Slip by 1/3[-1-123] on the (11-22) plane in Ti in P6$_3$/mmc, No. 194 was studied in DFT-r2SCAN, where its magnitude of the slip displacement vector equals 5.490 Å.
Within DFT-r2SCAN, shear displacement by [010] across the (001) plane in PdSi in Pnma, No. 62 (glide-plane interlayer distance 0.88 Å, b the shortest and c the longest cell axis) is found to have a magnitude of the slip displacement vector of 3.446 Å.
Slip by 1/6[11-2] on the (111) plane in Ge in Fd-3m, No. 227 (glide set, p-type, free carriers 10×10²⁰ /cm³) was studied in DFT-r2SCAN, where its magnitude of the slip displacement vector equals 2.318 Å.
Shear displacement by [100] across the (010) plane in GeNi in Pnma, No. 62 (glide-plane interlayer distance 1.72 Å, b the shortest and c the longest cell axis) was studied in DFT-r2SCAN, where its magnitude of the slip displacement vector equals 5.310 Å.
Slip by 1/6[11-2] on the (111) plane in BN in F-43m, No. 216 (glide set, ε$_⊥$ = −3% (tension positive), work against the corresponding fixed normal stress included) was studied in DFT-r2SCAN, where its magnitude of the slip displacement vector equals 1.474 Å.
Shear displacement by [001] across the (110) plane in AlRu in Pm-3m, No. 221 (ε$_{xx}$ = ε$_{yy}$ = +2%, with x and y in the plane) was studied in DFT-r2SCAN, where its magnitude of the slip displacement vector equals 3.043 Å.
Slip by [100] on (001) in TiSi2 in Cmcm (between atomic planes 1.78 Å apart, axes a < c < b) was studied in DFT-r2SCAN, where its magnitude of the slip displacement vector equals 3.527 Å.
Shear displacement by [001] across the (110) plane in AlRh in Pm-3m, No. 221 (3% out-of-plane compression, with work against the resulting constant stress counted in the energy) was studied in DFT-r2SCAN, where its magnitude of the slip displacement vector equals 2.979 Å.
Slip by 1/2[1-11] on the (110) plane in Ta in Im-3m, No. 229 was studied in DFT-r2SCAN, where its magnitude of the slip displacement vector equals 2.862 Å.
Within DFT-r2SCAN, slip by 1/2[1-10] on the (110) plane in CTi in Fm-3m, No. 225 (3% out-of-plane compression, with work against the resulting constant stress counted in the energy) is found to have a magnitude of the slip displacement vector of 3.060 Å.
Within DFT-r2SCAN, slip by 1/3[-12-10] on (10-10) in Zr in P63/mmc is found to have a magnitude of the slip displacement vector of 3.245 Å.
Slip by 1/3[-12-10] on the (10-10) plane in OZn in P6$_3$mc, No. 186 (d = 1.87 Å between the planes either side of the cut, n$_h$ = 2×10²⁰ cm^-3) was studied in DFT-r2SCAN, where its magnitude of the slip displacement vector equals 3.236 Å.